DFT results

compound; system; method; remark; result
amorphous In-Ga oxide (In:Ga = 1:2); "O atom (bonded to 2 In and 2 Ga; 3.27 Å from the defect) at an O vacancy (charge +2; the missing O was bonded to 3 Ga; nearest metals Ga at 2.0 Å, Ga at 2.1 Å, Ga at 2.2 Å, In at 3.2 Å and Ga at 3.7 Å)"; LAK on r2SCAN geometries; "such values missed their lab check; a learned potential made the glass; includes a lasting rearrangement of the glass"; ¹⁷O quadrupole coupling C_Q (eQV_zz/h) -3.29 MHz
In2O3 (amorphous); "O atom (bonded to 4 In; 3.45 Å from the defect) at interstitial H (charge +1; as a hydroxyl; nearest metals In at 2.6 Å, In at 2.6 Å, In at 2.6 Å, In at 2.7 Å and In at 2.8 Å)"; LAK on r2SCAN geometries; "such values missed their lab check; a learned potential made the glass"; ¹⁷O quadrupole coupling C_Q (eQV_zz/h) -2.60 MHz
amorphous In-Ga oxide (In:Ga = 1:1); "O atom (bonded to 1 In and 2 Ga; 3.82 Å from the defect) at an O vacancy (charge 0; the missing O was bonded to 1 In and 2 Ga; nearest metals Ga at 1.5 Å, Ga at 1.7 Å, In at 2.3 Å, In at 3.5 Å and In at 3.6 Å)"; LAK on r2SCAN geometries; "such values missed their lab check; a learned potential made the glass"; ¹⁷O quadrupole coupling C_Q (eQV_zz/h) 3.94 MHz
In-Ga-Zn oxide (amorphous, 1:3:2 metal atomic ratio); "O atom (bonded to 2 In, 1 Ga and 1 Zn; 2.91 Å from the defect) at interstitial H (charge -1; as a hydroxyl; nearest metals Zn at 2.3 Å, Zn at 2.4 Å, Ga at 2.6 Å, In at 2.6 Å and In at 3.0 Å)"; LAK on r2SCAN geometries; "such values missed their lab check; a learned potential made the glass; metals trap two of the electrons, and in HSE06 such forms are almost never as stable as charge +1"; ¹⁷O quadrupole coupling C_Q (eQV_zz/h) 2.32 MHz
a-Ga-Zn-O (cation ratio Ga:Zn = 1:5); O atom (bonded to 1 Ga and 2 Zn at 1.81 to 1.96 Å), defect-free, quenched sample 4; r2SCAN with semicore states; "such values missed their lab check; a learned potential made the glass"; ¹⁷O quadrupole coupling C_Q (eQV_zz/h) 4.60 MHz
a-Ga-Zn-O (cation ratio Ga:Zn = 1:1); "O atom (bonded to 1 Ga and 2 Zn; 3.87 Å from the defect) at an O vacancy holding two H (charge +2; as one H on metal and a hydroxyl; the missing O was bonded to 2 Ga and 1 Zn; nearest metals Ga at 1.8 Å, Zn at 2.2 Å, Ga at 2.9 Å, Zn at 3.1 Å and Ga at 3.2 Å)"; HSE06 on r2SCAN geometries; "such values missed their lab check; a learned potential made the glass"; ¹⁷O quadrupole coupling C_Q (eQV_zz/h) 3.91 MHz
amorphous In-Ga-Zn oxide (In:Ga:Zn = 10:1:1); "O atom (neighbours Zn at 1.92 Å (which has 4 O), In at 2.05 Å (5 O), In at 2.15 Å (6 O); 3.11 Å from the defect) at an O vacancy holding two H (charge 0; as two H on metals; the missing O was bonded to 2 Ga and 1 Zn; nearest metals Ga at 1.6 Å, Ga at 2.1 Å, Zn at 2.1 Å, Ga at 3.2 Å and In at 3.5 Å)"; r²SCAN; "such values missed their lab check; a learned potential made the glass; includes a lasting rearrangement of the glass; the sign means little, as η is near 1"; "¹⁷O quadrupole coupling C_Q (eQV_zz/h) -4.70 MHz; quadrupolar asymmetry parameter η_Q 0.93"
a-Ga-Zn-O (cation ratio Ga:Zn = 5:1); "O atom (bonded to 2 Ga and 1 Zn; 2.79 Å from the defect) at an O vacancy with one H 2.1 Å away (charge -1; as H on metal; the missing O was bonded to 3 Ga; the metals nearest to the vacant site are Ga at 1.5 Å, Ga at 1.7 Å, Ga at 2.5 Å, Ga at 3.5 Å and Zn at 3.5 Å)"; r²SCAN; "such values missed their lab check; a learned potential made the glass; metals trap two of the electrons"; "¹⁷O quadrupole coupling C_Q (eQV_zz/h) -5.20 MHz; quadrupolar asymmetry parameter η_Q 0.75"
amorphous In-Zn oxide (In:Zn = 5:1); O atom (bonded to 4 In at 2.12 to 2.35 Å), defect-free, quenched sample 7; LAK on r2SCAN geometries; "such values missed their lab check; a learned potential made the glass"; ¹⁷O quadrupole coupling C_Q (eQV_zz/h) 1.86 MHz
a-In-Zn-O (cation ratio In:Zn = 1:2); "O atom (bonded to 2 In and 2 Zn; 3.42 Å from the defect) at an O vacancy with one H 2.5 Å away (charge -1; as H on metal; the missing O was bonded to 1 In and 3 Zn; the metals nearest to the vacant site are In at 1.6 Å, Zn at 1.8 Å, Zn at 1.8 Å, Zn at 2.1 Å and In at 3.4 Å)"; r²SCAN; "such values missed their lab check; a learned potential made the glass; it may ionize in a larger cell; metals trap two of the electrons, and in HSE06 such forms are almost never as stable as charge +1"; "¹⁷O quadrupole coupling C_Q (eQV_zz/h) 2.02 MHz; quadrupolar asymmetry parameter η_Q 0.77"
In-Ga-Zn oxide (amorphous, 1:4:1 metal atomic ratio); "O atom (bonded to 3 Ga; 2.80 Å from the defect) at interstitial H (charge -1; as a hydroxyl; nearest metals Ga at 2.3 Å, Ga at 2.4 Å, Ga at 2.6 Å, Ga at 2.7 Å and Ga at 2.8 Å)"; r²SCAN; "such values missed their lab check; a learned potential made the glass; metals trap two of the electrons, and in HSE06 such forms are almost never as stable as charge +1; includes a lasting rearrangement of the glass"; "¹⁷O quadrupole coupling C_Q (eQV_zz/h) 3.11 MHz; quadrupolar asymmetry parameter η_Q 0.62"
Ga2O3 (amorphous); "O atom (bonded to 3 Ga; 3.44 Å from the defect) at interstitial H (charge -1; as a hydroxyl; nearest metals Ga at 2.4 Å, Ga at 2.4 Å, Ga at 2.9 Å, Ga at 3.3 Å and Ga at 3.4 Å)"; HSE06 on r2SCAN geometries; "such values missed their lab check; a learned potential made the glass; metals trap two of the electrons; includes a lasting rearrangement of the glass"; ¹⁷O quadrupole coupling C_Q (eQV_zz/h) 5.77 MHz
a-Ga-Zn-O (cation ratio Ga:Zn = 2:1); O atom (bonded to 2 Ga and 1 Zn at 1.79 to 2.02 Å), defect-free, quenched sample 5; LAK on r2SCAN geometries; "such values missed their lab check; a learned potential made the glass"; ¹⁷O quadrupole coupling C_Q (eQV_zz/h) 5.13 MHz
amorphous In-Ga-Zn oxide (In:Ga:Zn = 1:3:6); O atom (bonded to 1 In and 2 Ga at 1.83 to 2.31 Å), defect-free, quenched sample 8; r2SCAN with semicore states; "such values missed their lab check; a learned potential made the glass"; ¹⁷O quadrupole coupling C_Q (eQV_zz/h) 5.38 MHz
In-Ga-Zn oxide (amorphous, 2:1:3 metal atomic ratio); O atom (bonded to 1 In, 1 Ga and 2 Zn at 1.88 to 2.20 Å), defect-free, quenched sample 4; LAK on r2SCAN geometries; "such values missed their lab check; a learned potential made the glass"; ¹⁷O quadrupole coupling C_Q (eQV_zz/h) -2.88 MHz
amorphous In-Zn oxide (In:Zn = 2:1); O atom (bonded to 2 In and 2 Zn at 1.98 to 2.27 Å), defect-free, quenched sample 4; r2SCAN with semicore states; "such values missed their lab check; a learned potential made the glass; the sign means little, as η is near 1"; ¹⁷O quadrupole coupling C_Q (eQV_zz/h) -2.60 MHz
a-In-Zn-O (cation ratio In:Zn = 1:3); "O atom (bonded to 1 In and 3 Zn; 3.46 Å from the defect) at an O vacancy (charge +2; the missing O was bonded to 4 Zn; nearest metals Zn at 1.8 Å, Zn at 1.9 Å, Zn at 2.0 Å, Zn at 2.1 Å and Zn at 3.0 Å)"; HSE06 on r2SCAN geometries; "such values missed their lab check; a learned potential made the glass"; ¹⁷O quadrupole coupling C_Q (eQV_zz/h) 1.19 MHz
underdense amorphous InGaZnO4 of density 5.24 g/cm³; "O atom (bonded to 2 In and 1 Ga; 3.58 Å from the defect) at interstitial H (charge +1; as a hydroxyl; nearest metals Ga at 2.4 Å, In at 2.6 Å, Zn at 2.7 Å, Ga at 2.9 Å and Zn at 3.4 Å)"; HSE06 on r2SCAN geometries; "such values missed their lab check; a learned potential made the glass"; ¹⁷O quadrupole coupling C_Q (eQV_zz/h) 5.78 MHz
amorphous In-Zn oxide (In:Zn = 1:1); "O atom (bonded to 2 In and 2 Zn; 3.12 Å from the defect) at an O vacancy (charge 0; the missing O was bonded to 2 In and 2 Zn; nearest metals In at 1.4 Å, Zn at 1.7 Å, In at 2.6 Å, Zn at 2.7 Å and Zn at 3.0 Å)"; LAK on r2SCAN geometries; "such values missed their lab check; a learned potential made the glass; it may ionize in a larger cell"; ¹⁷O quadrupole coupling C_Q (eQV_zz/h) -1.72 MHz
In-Ga-Zn oxide (amorphous, 4:1:1 metal atomic ratio); "O atom (bonded to 1 In, 1 Ga and 1 Zn; to 1 In, 1 Ga and 2 Zn without the defect; 3.19 Å from the defect) at an O vacancy (charge +2; the missing O was bonded to 2 In and 1 Ga; nearest metals Ga at 2.2 Å, In at 2.3 Å, In at 2.4 Å, Zn at 3.0 Å and In at 3.0 Å)"; r²SCAN; "such values missed their lab check; a learned potential made the glass; includes a lasting rearrangement of the glass"; "¹⁷O quadrupole coupling C_Q (eQV_zz/h) 4.59 MHz; quadrupolar asymmetry parameter η_Q 0.15"
a-In-Zn-O (cation ratio In:Zn = 1:5); "O atom (bonded to 4 Zn; 3.93 Å from the defect) at interstitial H (charge -1; as a hydroxyl; nearest metals Zn at 2.4 Å, Zn at 2.4 Å, Zn at 2.4 Å, Zn at 2.6 Å and Zn at 2.7 Å)"; LAK on r2SCAN geometries; "such values missed their lab check; a learned potential made the glass; metals trap two of the electrons, and in HSE06 such forms are almost never as stable as charge +1; includes a lasting rearrangement of the glass; the sign means little, as η is near 1"; ¹⁷O quadrupole coupling C_Q (eQV_zz/h) 1.37 MHz
amorphous In-Ga-Zn oxide (In:Ga:Zn = 2:1:2); O atom (bonded to 2 In and 1 Ga at 1.85 to 2.25 Å), defect-free, quenched sample 7; r2SCAN with semicore states; "such values missed their lab check; a learned potential made the glass"; ¹⁷O quadrupole coupling C_Q (eQV_zz/h) 4.60 MHz
amorphous In-Ga oxide (In:Ga = 3:1); O atom (bonded to 1 In and 2 Ga at 1.83 to 2.21 Å), defect-free, quenched sample 6; r2SCAN with semicore states; "such values missed their lab check; a learned potential made the glass"; ¹⁷O quadrupole coupling C_Q (eQV_zz/h) 5.93 MHz
In-Ga-Zn oxide (amorphous, 2:1:1 metal atomic ratio); "O atom (bonded to 3 In and 1 Ga; 3.69 Å from the defect) at interstitial H (charge +1; as a hydroxyl; nearest metals Zn at 2.5 Å, In at 2.5 Å, Ga at 2.7 Å, In at 2.7 Å and In at 2.9 Å)"; r²SCAN; "such values missed their lab check; a learned potential made the glass; includes a lasting rearrangement of the glass"; "¹⁷O quadrupole coupling C_Q (eQV_zz/h) 2.02 MHz; quadrupolar asymmetry parameter η_Q 0.83"